Calculated properties

Compound, Symmetry, Case, Functional, Remark, Result
InGa2BP4, "R3m, no. 160", -, revM06, -, calculated minimum direct energy gap 2.362 eV
yttrium orthoaluminate perovskite, -, "under biaxial strain of +3% in the (100) plane, other dimensions fixed", HSE06, -, calculated energy band gap 7.10 eV
GaCoF6, "R-3, no. 148", [0001] axis strained uniaxially by -1.5%, v2-sregTM, -, spin polarisation in the vicinity of the Fermi level -99.98 %; highest spin moment of any atom 3.195 Bohr magnetons
W3Mo2Ru3, "Pm, no. 6", -, PBEsol, -, density of states within about 0.2 eV of the Fermi energy 0.992 states/eV per atom
Ca2MgSe3, Immm, -, PET-OMat-S (machine-learned potential), -, K0 50 GPa
Cr3Pd, Pm-3n, -, SevenNet-0 (machine-learned potential), -, E_f 0.14 eV per atom
Ni5PdAl2, "I4/mmm, no. 139", -, PET-OMat-S (machine-learned potential), -, isotropic shear modulus μ (Hill approximation) 74.13 GPa; Young's modulus E in the Hill approximation 195.4 GPa; elastic stiffness c11 311.0 GPa; elastic stiffness c12 80.41 GPa; elastic stiffness c13 147.1 GPa; elastic stiffness c33 237.3 GPa
Ti4Mn3Pd, "P4/mmm, no. 123", [110] axis strained uniaxially by +1.6%, r²SCAN, doubtful, ⟨ε⊥⟩ -0.352 %
ordered Pd4Te0.5Se0.5, "C2, no. 5", +1% biaxial strain parallel to (001), PET-MAD-S 1.6 (machine-learned potential), -, strain-induced change in total energy 1.089 meV/atom; mean in-plane stress σ∥ (positive = tensile) 1.008 GPa
BaSrTe2O8, "P-3m1, no. 164", -, SevenNet-0 (machine-learned potential), -, isotropic shear modulus μ (Hill approximation) 10.56 GPa; Young's modulus E in the Hill approximation 29.08 GPa; elastic stiffness c11 55.15 GPa; elastic stiffness c12 36.09 GPa; elastic stiffness c13 27.01 GPa; elastic stiffness c33 62.54 GPa
Cd4N2Se, "Cmcm, no. 63", -, r²SCAN, -, density of states within about 0.4 eV of the Fermi energy 0.084 states/eV per atom
Ga2SiGeO6, P31m, at 3 GPa, HSE06+BSE, -, refractive index n at 589 nm with electron-hole interaction 1.943